DFT results

crystal & case & theory & remark & segregation energy from a substitutional site in bulk Al3Sc (negative if bound) (most stable site) [eV] \\
\hline
substitutional Cu on the Al sublattice at the Σ3 (112)/[1-10] STGB in L1_2 Al3Sc & solute concentration at the boundary of 1 atom/1.64 nm² & DFT-r2SCAN & not checked against measurements & -0.03 \\